1. W on free-standing pristine 1L 1H-MoS2 under +2% biaxial strain (tensile): rev-vdW-DF2 on r2SCAN+rVV10 geometries (remark: the same calculation in r2SCAN+rVV10 missed its lab check) relative energy of the permeation transition state (reference: isolated atom) -2.77 eV
2. single Pt atom on unsupported monolayer hexagonal BN with a six-atom ring hole passivated by 6 H, one per rim atom: rev-vdW-DF2 on r2SCAN+rVV10 geometries (remark: the same calculation in r2SCAN+rVV10 missed its lab check; the highest hop lies on one face, not in the crossing) relative energy of the permeation transition state (reference: isolated atom) -1.42 eV, transition-state energy for passing through the sheet, relative to an adatom on the pristine sheet 0.36 eV
3. individual F atom on a suspended single-layer h-BN membrane with an isolated boron monovacancy: r2SCAN+rVV10 (remark: not checked against measurements; roughly relaxed, and needn't be a minimum or a saddle) energy relative to the free atom (held at the neck of the widest channel) -1.78 eV
4. one Ru atom on free-standing pristine graphene, at 2% biaxial tension: r2SCAN+rVV10 (remark: this method missed its lab check; the saddle is unconfirmed) relative energy of the permeation transition state (reference: isolated atom) 5.76 eV, energy relative to bulk Ru at the transition state for passing through 12.43 eV
5. one zirconium atom on a suspended hexagonal BN single layer with one nitrogen monovacancy: RPBE on r2SCAN+rVV10 geometries (remark: the same calculation in r2SCAN+rVV10 missed its lab check) relative energy of the permeation transition state (reference: isolated atom) -0.31 eV, transition-state energy for passing through the sheet, relative to an adatom on the pristine sheet 0.15 eV
6. one Hf atom on free-standing pristine monolayer 1H-WSe2: rev-vdW-DF2 on r2SCAN+rVV10 geometries (remark: the same calculation in r2SCAN+rVV10 missed its lab check; the highest hop lies on one face, not in the crossing) relative energy of the permeation transition state (reference: isolated atom) -1.30 eV
7. single Pt atom on free-standing ML 1H-WSe2 with an in-plane Se divacancy, both vacancies in the top face at adjacent sites: RPBE on r2SCAN+rVV10 geometries (remark: the same calculation in r2SCAN+rVV10 missed its lab check; the path crosses beside the opening) relative energy of the permeation transition state (reference: isolated atom) -0.61 eV, transition-state energy for passing through the sheet, relative to an adatom on the pristine sheet 1.13 eV
8. Ta single atom on pristine 1T-phase SnS2 monolayer, free-standing: HSE06+rVV10 on r2SCAN+rVV10 geometries (remark: the same calculation in r2SCAN+rVV10 missed its lab check; may not be converged) relative energy of the permeation transition state (reference: isolated atom) -5.07 eV
9. isolated Ti atom on a suspended pristine InSe monolayer: HSE06+rVV10 on r2SCAN+rVV10 geometries (remark: the same calculation in r2SCAN+rVV10 missed its lab check; the highest hop lies on one face, not in the crossing) relative energy of the permeation transition state (reference: isolated atom) -1.44 eV
10. one Ti atom on free-standing pristine monolayer 1H-MoS2: RPBE on r2SCAN+rVV10 geometries (remark: the same calculation in r2SCAN+rVV10 missed its lab check) relative energy of the permeation transition state (reference: isolated atom) 0.36 eV
11. single Ta atom on free-standing ML 1H-MoS2 with an in-plane S divacancy, both vacancies in the top face at adjacent sites: rev-vdW-DF2 on r2SCAN+rVV10 geometries (remark: the same calculation in r2SCAN+rVV10 missed its lab check) relative energy of the permeation transition state (reference: isolated atom) -3.99 eV, transition-state energy for passing through the sheet, relative to an adatom on the pristine sheet -0.82 eV
12. Ti on free-standing pristine 1L 1H-WSe2 under +6% biaxial strain (tensile): HSE06+rVV10 on r2SCAN+rVV10 geometries (remark: the same calculation in r2SCAN+rVV10 missed its lab check; may not be converged; the highest hop lies on one face, not in the crossing) relative energy of the permeation transition state (reference: isolated atom) -1.75 eV